At the PBEsol on r²SCAN+rVV10 geometries level, a Pca2_1 Hf0.5Zr0.5O2 (110) slab in vacuum (8 cation layers) (polar c axis, alternating Hf and Zr planes, 1 O adsorbed as peroxide on each surface per 37 Å² cell) (remark: not checked against measurements) shows a γ_surf (mean of both faces, relative to the crystal and free O2 at 0 K) of 1.6 J/m2, an E − E_ref (ref.: bulk monoclinic P21/c with isolated O2 at 0 K) of 507.0 meV per cation, a parent-crystal ΔE vs. bulk monoclinic (P21/c) of 55.8 meV per cation, an E_ads per O bound as peroxide (vs. bare film + O2, negative if favorable) of -0.046 eV and a vacuum-level difference ΔE_vac between the two sides (absolute value) of 0.01 eV. At the PBEsol on r²SCAN+rVV10 geometries level, a Pca2_1 HfO2 (010) slab in vacuum (2 cation layers) (bulk polarization along c, pristine surfaces) (remark: not checked against measurements; it may have no barrier to the lower form; only metastable) shows a γ_surf (mean of both faces) of 1.8 J/m2, an E − E(bulk monoclinic P21/c) of 1533.0 meV per cation and a vacuum-level difference ΔE_vac between the two sides (absolute value) of 0.01 eV. According to r²SCAN+rVV10, a free-standing ZrO2 slab (parent phase: antipolar orthorhombic Pbca, orientation: (010), cation layers: 5) (indices in the a, b, c = 10.1, 5.3, 5.1 Å setting, adsorbate-free) (remark: not checked against measurements; it may have no barrier to the lower form; only metastable) has a γ_surf (mean of both faces) of 2.0 J/m2, an E − E(bulk monoclinic P21/c) of 652.9 meV per cation, a relative energy (vs. this slab's lowest-energy structure found) of 56 meV per cation and a vacuum-level difference ΔE_vac between the two sides (absolute value) of 0.00 eV. According to LDA on rescaled PBEsol geometries, the (4 3 -1) free surface of WSi2 (C11b-type, unreconstructed (110)-vicinal step, edge termination ranked 3rd in PBEsol energy at mid-range chemical potentials (halfway between the pure-element limits), lowest-coordinated site W with CN = 5, −1 Si per step period vs. crystal plus terraces) (remark: not checked against measurements) has a γ_surf (chemical potentials midway between the pure elements' limits) of 3.1 J/m2.